| compound | symmetry | system | expt. | method | calculated band gap [eV] |
|---|---|---|---|---|---|
| Bi1 Mg2 N3 | Cmc2₁, No. 36 | - | - | DD-r2SCANH+SOC | 1.89 |
| Ba2SrSi6 | R-3 | - | - | TM | 0.00 |
| H6 Li2 Mg1 Zn1 | R3, No. 146 | - | - | HSE06 hybrid DFT | 3.52 |
| C1 Mg1 N2 | R3̄m, No. 166 | (112̄0) biaxial strain, ε = +0.5% | - | HSE06 hybrid DFT | 5.07 |
| Cd1 In1 Li2 | F4̄3m, No. 216 | - | - | HSE06 hybrid DFT | 0.00 |
| beta-Si₃N₄ | P6₃/m, No. 176 | -2.25% axial strain in the [112̄0] direction | unstrained Si3N4 (amorphous): band gap = 5.0 eV (298 K) | r2SCANh | 5.64 |
| Cu1 In2 Zr1 | P4/mmm, No. 123 | with the lattice vectors of ZrAgIn₂ | - | WC | 0.00 |
| Bi1 O10 Ta1 V2 | Amm2, No. 38 | with the lattice vectors of TaNbV₂O₁₀ | - | HSE06 hybrid DFT | 2.50 |
| HfNb2RuN4 | P3m1 | - | - | HSE06 hybrid DFT | 0.00 |
| Mo2W5 | R-3m | on the lattice of Ti2W5 | - | HISS | 0.00 |
| Cd1 Mg2 O4 Zn1 | R3̄m, No. 166 | under 10 GPa pressure | - | r2SCANh | 3.53 |
| Ta2O5 | Pmmn | +4.5% biaxial strain in the (001) plane, other dimensions held | unstrained Ta2O5 (phase not stated): band gap = 3.9 eV | HSE06 hybrid DFT | 3.43 |
| Sr4IrAu | P4/mmm | - | - | r2SCAN meta-GGA | 0.00 |
| Ca1 O2 Zn1 | P4̄m2, No. 115 | - | - | DFT-LDA | 1.21 |
| Hf1 Li1 Zn1 | P6̄m2, No. 187 | - | - | HSE03 | 0.00 |
| LaYAl2In2 | P-3m1 | - | - | r2SCAN meta-GGA | 0.00 |